Simulation summary

hexagonal Ti₃Pd₃GeSi₂ [No. 189] / r²SCAN / imaginary part of the dielectric constant due to interband transitions at 3 eV: 12 / imaginary part of the dielectric constant due to interband transitions at 5 eV: 8.9
Ba2MnF6 [I4/mmm] / r2SCAN+U / band gap pressure coefficient: 35.2 meV/GPa / computed dE_g/d ln V: -2.05 eV / computed volume deformation potential of the minimum direct band gap: -2.07 eV / d(log moment)/d(log volume): 0.03 / bulk modulus −V(∂P/∂V): 58.3 GPa
C8H5N5 [P-1] / r2SCAN+rVV10 / energy above hull (E_hull): 326 meV/atom / cohesive energy: 5.24 eV per atom / crystal density: 1.43 g/cc
monoclinic CsLiFe₂Br₈ [No. 12] / r2SCAN+U+rVV10 / electron density-of-states effective mass: 15 m₀ / electron effective density of states (Nc) at 300 K: 1.5e+21 cm⁻³ / energy separation to the next conduction band of the same spin: 0.00 eV / m_h*: 3.0 m₀ / effective hole mass for density of states calculations: 4.2 m₀ / effective density of states in the valence band at 300 K: 2.1e+20 cm⁻³